Simulation summary

r2SCAN gives interphase-boundary diffusion of Sn along coincidence-matched Cu(111)/β-Si3N4(0001) (9:1 supercell match, relative rotation 0°, with the strain (-0.3% and -0.3%) applied to Si3N4) (remark: this method missed its lab check; an idealized interface) a Sn_Cu–V_Cu pair migration barrier along [-101] of 1.40 eV and a Sn_Cu–V_Cu pair migration barrier along [1-21] of 1.40 eV.
RPBE predicts that lattice diffusion of Sn in Cu (remark: the same calculation in r2SCAN missed its lab check) has a migration energy of the Sn–vacancy pair on Cu sites of 0.73 eV.